DFT results

ordered Mg₀.₂₅Zn₀.₇₅S(100) surface [No. 215] (terminated by half a plane of Zn, with 2 S beneath, from the bulk band edges) was studied in r2SCAN meta-GGA, where its ionisation energy equals 6.11 eV.
In₂CaAs₂(10-11) surface [No. 166] (terminated by half a plane of Ca, with As beneath, from the bulk band edges) was studied in r²SCAN+rVV10, where its ionisation energy equals 3.05 eV.
The (100) surface of Y2Ag3BiS6 [C2/m] (ending in AgBiS2 over YAgS2, from the bulk band edges) was studied in r2SCAN meta-GGA, where its ionisation energy equals 5.08 eV.
ordered Sb₂Se₂.₂₅S₀.₇₅(012) surface [No. 2] (SeS-terminated, with 4 Sb beneath, from the bulk band edges) was studied in r²SCAN+rVV10, where its ionisation energy equals 5.40 eV.
Within r2SCAN meta-GGA, SrCuO₄(100) surface [No. 2] (O-terminated, with O, O and Sr beneath, from the bulk band edges) is found to have an ionisation energy of 5.48 eV.
Within HSE06 hybrid DFT, ordered AlSb₀.₅As₀.₅(101) surface [No. 122] (terminated by half a plane of Al, with As beneath, from the bulk band edges) is found to have an ionisation energy of 5.25 eV.
Within HSE06 hybrid DFT, SnSr₂S₄(010) surface [No. 40] (terminated by half a plane of Sr, with S beneath, from the bulk band edges) is found to have an ionisation energy of 5.34 eV.
IrGaS(011) surface [No. 31] (terminated by half a plane of S, with Ga beneath, from the bulk band edges) was studied in HSE06 hybrid DFT, where its ionisation energy equals 5.36 eV.
Within r²SCAN+rVV10, C₈H₁₆FeN₄Na₂O₄S₂(100) surface [No. 14] (terminated by H₀.₅O₀.₅ (out of HON), with 0.5 H (out of 2 H), half a plane of Na, 1.5 H (out of 2 H), H₀.₅O₀.₅N (out of HON) and H beneath, from the bulk band edges) is found to have an ionisation energy of 5.21 eV.
The (001) surface of InTeS [P21/c] (ending in InTeS over InTeS, from the bulk band edges) was studied in HSE06 hybrid DFT, where its ionisation energy equals 5.48 eV.
Bi₂CaBa₃O₉(01-12) surface [No. 164] (terminated by half a plane of O, with BaBi beneath, from the bulk band edges) was studied in HSE06 hybrid DFT, where its ionisation energy equals 6.32 eV.
MgCu₂SiS₄(105) surface [No. 121] (Cu-terminated, with S and Mg beneath, from the bulk band edges) was studied in r2SCAN meta-GGA, where its ionisation energy equals 5.20 eV.
SnNiMgO₄(110) surface [No. 74] (terminated by half a plane of Mg, with NiSnO₄ beneath, from the bulk band edges) was studied in HSE06 hybrid DFT, where its ionisation energy equals 6.26 eV.
The (10-1) surface of CaAlSiN3 [P21] (ending in N over Si, from the bulk band edges) was studied in HSE06 hybrid DFT, where its ionisation energy equals 4.71 eV.
Within HSE06 hybrid DFT, PdBa₂O₃(110) surface [No. 71] (terminated by half a plane of O, with Ba₂PdO₂ beneath, from the bulk band edges) is found to have an ionisation energy of 4.38 eV.
orthorhombic calcium titanate(100) surface (terminated by 2 O, with Ca beneath, from the bulk band edges) was studied in HSE06 hybrid DFT, where its ionisation energy equals 7.54 eV.
Ag₂GeS₃(100) surface [No. 36] (AgS-terminated, with GeS beneath, from the bulk band edges) was studied in r2SCAN meta-GGA, where its ionisation energy equals 5.75 eV.
Within r2SCAN meta-GGA, CuLuS₂(10-12) surface [No. 156] (S-terminated, with Lu beneath, from the bulk band edges) is found to have an ionisation energy of 4.93 eV.
Within HSE06 hybrid DFT, SnAu₂BaS₄(010) surface [No. 20] (Ba-terminated, with 2 S beneath, from the bulk band edges) is found to have an ionisation energy of 3.54 eV.
Ta₃LaSr₂O₁₁(001) surface [No. 71] (Sr-terminated, with 2 O beneath, from the bulk band edges) was studied in r2SCAN meta-GGA, where its ionisation energy equals 6.73 eV.
Within r²SCAN+rVV10, AlCs₃Te₃(100) surface [No. 14] (Cs-terminated, with CsTe beneath, from the bulk band edges) is found to have an ionisation energy of 3.76 eV.
Within HSE06 hybrid DFT, the (31-1) surface of Pb2Ti3O8 [C2/m] (ending in O over O and Ti, from the bulk band edges) is found to have an ionisation energy of 6.12 eV.
MnP₂O₇(010) surface [No. 14] (O-terminated, with O beneath, from the bulk band edges) was studied in r²SCAN+U, where its ionisation energy equals 8.94 eV.
Within r²SCAN+rVV10, In₂Ag₂Te₃S(110) surface [No. 5] (Ag-terminated, with Te beneath, from the bulk band edges) is found to have an ionisation energy of 5.17 eV.